compound & space group & system & functional & remark & result \\
\hline
Mo3WS5Se3 & Cm & (100)-plane biaxial strain: +1.5%, cell clamped out of plane & PBE+D3(BJ) & - & mean distance to the nearest neighbour 2.442 Å; shortest distance from S to its first shell of neighbours 2.407 Å; longest distance from S to its first shell of neighbours 2.428 Å \\
TaTiV2O8 (tantalum titanium vanadium oxide) & Cm & (001)-plane biaxial strain: -3%, cell clamped out of plane & PBEsol & doubtful & energy relative to the unstrained cell 33.96 meV/atom \\
HfTi2VO8 (hafnium titanium vanadium oxide) & Imm2 & - & HSE06 & - & calculated band gap 2.5 eV \\
GeBiSbSe4 & I-4m2 & - & SevenNet-0 (machine-learned potential) & - & formation energy -0.2 eV per atom \\
Fe3ScC (iron scandium carbide) & Pm-3m & with the lattice vectors of Fe3AlC & PBEsol & - & bulk modulus 297 GPa \\
CuAlTi2O6 (copper aluminum titanium oxide) & R3 & -2% [1-100] uniaxial strain & MACE-MPA-0+D3(BJ) (machine-learned potential) & - & lowest optical phonon at the zone centre (negative if imaginary) 83.74 cm⁻¹ \\
CdHgBe2Te4 & P3m1 & - & PET-OMat-S (machine-learned potential) & - & elastic constant C44 15.56 GPa \\
Pt2Si (platinum silicide) & P63/mmc & under an applied pressure of 20 GPa & r2SCAN & doubtful & lattice constant a 4.049 Å; lattice constant c 5.765 Å; mean distance to the nearest neighbour 2.474 Å \\